Computed values

Compound, Case, Method, "ΔS‡ (298 K, 1 bar, doublet path, vs. separated reactants) [J/(mol K)]", ΔE_ZPE (doublet TS minus separated reactants) [kJ/mol]
the gas-phase abstraction Rh(EtCp)(cod) + CH3 → Rh(cyclo[C(CH2CH2)CHCHCHCH])(cod) + CH4, "cod: 1,5-cyclooctadiene", ωB97X-D3(BJ), -144.5, -3.0
gas-phase abstraction Cu(P(CH3)3)Cp + NH2 → Cu(P(CH2)(CH3)2)Cp + NH3, -, ωB97X-D3(BJ), -156.5, 2.8